Computed values

Crystal; System; Functional; Remark; Impurity segregation energy from substitutional solution in bulk rhodium, energetically most favourable site (negative if bound) [eV]
S at the coincidence interface of Rh(111) with Si-terminated 3C-SiC(111); one solute atom per 0.75 nm², matched at 4:3 surface cells, rotated by 30°, SiC strained by 0.7% and 0.7%; r2SCAN; "not checked against measurements; an idealized interface, with no sites tried inside the SiC"; -0.72